compound & case & theory & remark & result \\
\hline
BuPO3H2 adsorbed on TiN(111), with a full layer of O in the places of the next N & undissociated, 0.68 molecules/nm² & r2SCAN+rVV10 & an idealized termination; at best metastable, as a reacted form is lower in r2SCAN+rVV10; a bond of the surface opens & net atoms-in-molecules (Bader) charge on the adsorbate 0.13 e; ΔWF on adsorption -1.39 eV \\
N$_{2}$ adsorbed on a β-Si$_{3}$N$_{4}$(0001) surface terminated with 6.0 NH$_{2}$ nm⁻² and 6.0 NH nm⁻² & undissociated, 0.67 molecules/nm² & r2SCAN+rVV10 & - & net atoms-in-molecules (Bader) charge on the adsorbate -0.02 e; adsorption-induced vacuum level shift 0.04 eV \\
CHCCHCCHCO/Ru(0001) adsorption system & - & rev-vdW-DF2 & - & net QTAIM charge on the adsorbate -1.39 e; ΔΦ (after minus before adsorption) at one adsorbate per 1.02 nm² -0.43 eV; ω$_{max}$ of the adsorbate (harmonic) 3036 cm⁻¹ \\
atomic H adsorbed on Al-terminated θ-CuAl2(001) precovered with 10.9 N per nm² & in-plane cell area 1.46 nm² & rev-vdW-DF2 & the surface itself rearranges; may include a further rebuilding of the surface & net QTAIM charge on the adsorbate -0.73 e; adsorption-induced work function shift Δφ 0.01 eV; ω$_{max}$ of the adsorbate (harmonic) 1314 cm⁻¹ \\